{"formula": "C15H13N3O5", "sg": "P-1", "xc": "r2SCAN+rVV10 shifted to the HSE06 gap", "refractive index at 589 nm (at 51° from c)": 1.54, "refractive index at 589 nm (at 28° from a)": 2.28, "refractive index at 589 nm (at 43° from c)": 2.45}
{"formula": "Au2GaAlSe4", "sg": "I-4", "xc": "r2SCAN+rVV10 shifted to the HSE06 gap", "refractive index at 589 nm (across c)": 3.26, "refractive index at 589 nm (along c)": 3.09}
{"formula": "RbTl3Ce2S6", "sg": "C2/m", "xc": "r2SCAN+rVV10 shifted to the HSE06 gap", "refractive index at 589 nm (at 23° from a)": 2.98, "refractive index at 589 nm (along b)": 2.83, "refractive index at 589 nm (at 35° from c)": 2.86}
{"formula": "Li2V2O3(PO4)2", "sg": "P21212", "xc": "r2SCAN shifted to the HSE06 gap", "refractive index at 589 nm (along a)": 2.02, "refractive index at 589 nm (along b)": 1.97, "refractive index at 589 nm (along c)": 1.86}
{"formula": "MgTeCl6", "sg": "C2/m", "xc": "r2SCAN shifted to the HSE06 gap with spin–orbit coupling", "refractive index at 589 nm (along b)": 2.21, "refractive index at 589 nm (at 32° from a)": 2.31, "refractive index at 589 nm (at 50° from c)": 2.32}
{"formula": "monoclinic BiAlTe3", "sg": "P2_1/m, No. 11", "xc": "r2SCAN+rVV10 shifted to the HSE06 gap", "refractive index at 589 nm (at 30° from c)": 3.75, "refractive index at 589 nm (along b)": 4.56, "refractive index at 589 nm (at 32° from a)": 4.85}
{"formula": "rhombohedral K2ScGaBr6", "sg": "R-3, No. 148", "xc": "r2SCAN+rVV10 shifted to the HSE06 gap", "refractive index at 589 nm (across c)": 2.02, "refractive index at 589 nm (along c)": 1.98}
{"formula": "orthorhombic AcSbO2Se", "sg": "Cmcm, No. 63", "xc": "r2SCAN shifted to the HSE06 gap", "refractive index at 589 nm (along a)": 2.70, "refractive index at 589 nm (along b)": 2.53, "refractive index at 589 nm (along c)": 2.68}